Computed values

Formula & Space group & Case & Theory & Remark & Result \\
\hline
platinum dialuminide (PtAl2) & Fm-3m, #225 & CaF2-type, under uniaxial tensile stress along [110] & DFT-r2SCAN & past the first instability in r2SCAN & lateral strain ε_lat normal to the plane containing the load axis and [001] at 17.5% longitudinal tensile strain -3.3 % \\
quicklime (CaO) & Fm-3m, #225 & under uniaxial tension along [111], all other stress components relaxed & DFT-r2SCAN & - & lateral strain ε_lat normal to the plane containing the load axis and [1-10] at 1% longitudinal tensile strain -0.2 %; lateral strain ε_lat normal to the plane containing the load axis and [1-10] at 2.5% longitudinal tensile strain -0.5 %; lateral strain ε_lat normal to the plane containing the load axis and [1-10] at 5% longitudinal tensile strain -0.9 %; lateral strain ε_lat normal to the plane containing the load axis and [1-10] at 7.5% longitudinal tensile strain -1.3 %; lateral strain ε_lat normal to the plane containing the load axis and [1-10] at 10% longitudinal tensile strain -1.5 %; lateral strain ε_lat normal to the plane containing the load axis and [1-10] at 12.5% longitudinal tensile strain -1.7 % \\
ruthenium metal (Ru) & P6_3/mmc, #194 & ordered alloy with chromium at a site fraction x = 1/16 on the ruthenium sublattice, electrically neutral P-6m2 cell of Ru15Cr, tensile test along [0001], fully relaxed apart from the imposed strain & DFT-r2SCAN & - & lateral strain ε_lat normal to the plane containing the load axis and [2-1-10] at 15% longitudinal tensile strain -2.4 % \\